Simulation summary

We ran PET-OMat-S (machine-learned potential) on Ca3CuIn3Si2 (space group #189) and found that its formation energy is -0.39 eV per atom. When a (0001) slab of Ag3Cu (with a thickness of about 9 Å) is calculated with TM, the work function is 4.56 eV. We ran PET-OMat-S (machine-learned potential) on RhCoCuAl3 (space group #38) (remark: without LO-TO splitting) and found that its highest zone-center phonon frequency is 344 cm⁻¹. We ran PBEsol+DMFT on D1a WNi4 and found that its largest lasting moment of a d shell in the paramagnet is 0.094 μB, its largest instantaneous moment of a d shell is 1.043 μB and its mass enhancement of the quasiparticles is 1.377. We ran DFT-r2SCAN on ScInGa2Al3N7 (space group Cm) and found that its volume is 11.9 Å³ per atom. When Ag3CuIn (space group #62) is calculated with DFT (LDA) (remark: doubtful: it includes the strain energy of another functional's geometry), the formation energy is 0.00 eV per atom. We ran DFT-r2SCAN on Sb replacing Te (Sb(Te)) in Sn3Te2S2 (space group #2) (1/10 substitution) and found that its substitution energy is 0.71 eV. We ran GAM on a neutral Ga vacancy (next to 3 N) in Ga3N2As (space group P63mc) (48-atom cell, from the pure elements) and found that its formation energy is 1.27 eV. We ran DFT-PBEsol on the (10-10) surface of MnFeAs (space group P-62m) (16.1 Å film) and found that its density of states within about 0.2 eV of the Fermi level is 0.527 states/eV per atom, its spin polarisation near the Fermi level is -43.63 % and its largest spin moment on one atom is 3.325 μB. When Ag replacing Pt (Ag(Pt)) in Ru2PtCuAl2 (space group #123) (1/4 substitution) is calculated with DFT-HSE06, the substitution energy is 1.69 eV. We ran TM on the neutral Li vacancy (V(Li)) in Li2HgSiSe4 (space group #121) (cell size N_atoms = 32) (remark: doubtful) and found that its net spin moment of the cell is 0.339 μB and its largest spin moment on one atom is 0.040 μB. When the (101) facet of Zr4AuGe (space group #124) (t_film = 8.4 Å) is calculated with SCAN+rVV10, the density of states within about 0.2 eV of the Fermi level is 0.955 states/eV per atom.